Simulation summary

Task: estimate the rev-vdW-DF2 result for the reaction HF* → F* + H* on Co/Si-terminated CoSi(100) (remark: not checked against measurements).
Answer: reaction energy at infinite separation of the adsorbed species -1.08 eV